Calculated properties

TaIrSi (F-43m, no. 216), osmium at the iridium position, 1 in every 16 substituted; SG4; substitution energy: 1.61 eV
Pd3NiSe4 (P42/m), neutral Se vacancy, 32-atom cell; r2SCAN+rVV10 (remark: doubtful: the average over energy may be far from the value at the Fermi level itself, and can even change the other way); density of states within about 0.4 eV of the Fermi level: 0.304 states/eV per atom
La3Cu2Sn2(100) slab (Immm, no. 71), film thickness 8.8 Å; DFT (PBEsol); work function: 2.89 eV
low-cristobalite AlPO4(110) slab, film thickness 5.1 Å; DFT (r2SCAN); surface energy: 0.69 J/m2
CsVP2S7 (C2), neutral S vacancy (site 4 of 4), 33-atom cell; r2SCAN+D3(BJ); net spin moment of the cell: 6 μB; largest spin moment on one atom: 1.802 μB
Ba2RuIrGa6 (Fm-3m, no. 225), aluminum at the gallium position, 1 in every 24 substituted; hybrid DFT (HSE06); density of states within about 0.4 eV of the Fermi level: 0.311 states/eV per atom
InCdTiCl6 (P312), (11-20) surface, 13.2 Å film; PET-OMat-S (machine-learned potential); surface energy: 0.10 J/m2
NbV5W4(101) slab (P4/mmm, no. 123), film thickness 12.0 Å; r2SCAN+SOC; density of states within about 0.2 eV of the Fermi level: 0.884 states/eV per atom
MoSi2-type Au2Al (I4/mmm), (100) surface, 11.7 Å film; DFT (LDA) (remark: doubtful: it includes the strain energy of another functional's geometry); surface energy: 1.50 J/m2
Cd5HgSe4Te2 (Cm, no. 8), neutral cadmium antisite on the tellurium site (next to 4 Cd), 36-atom cell, chemical potentials of the pure elements; r2SCAN+rVV10 (remark: doubtful: it includes the strain energy of another functional's geometry); formation energy: 3.00 eV
PtCu8 (I4/mmm), (001) surface, 7.3 Å film; DFT (PBEsol); surface energy: 1.86 J/m2
Hf4Ir3Cu (I4/mmm, no. 139), manganese at the iridium position (8-fold site), 1 in every 12 substituted; DFT (r2SCAN) (remark: doubtful); substitution energy: 1.81 eV
Zr4InSiC2 (P-6m2, no. 187), neutral vacancy on the indium sublattice, 32-atom cell, chemical potentials of the pure elements; hybrid DFT (HSE06) (remark: doubtful: it includes the strain energy of another functional's geometry); formation energy: 3.00 eV
HfZr2Rh2NiAl3 (Cm, no. 8); hybrid DFT (HSE06); density of states within about 0.4 eV of the Fermi level: 0.425 states/eV per atom
Ca2Al2Se5 (P-3m1, no. 164), neutral vacancy on the calcium sublattice, 36-atom cell, chemical potentials of the pure elements; GAM (remark: doubtful: it includes the strain energy of another functional's geometry); formation energy: 4.47 eV
PdAg2GaF6(110) slab (P-1, no. 2), film thickness 6.5 Å; DFT (LDA) (remark: doubtful: it includes the strain energy of another functional's geometry); surface energy: 0.78 J/m2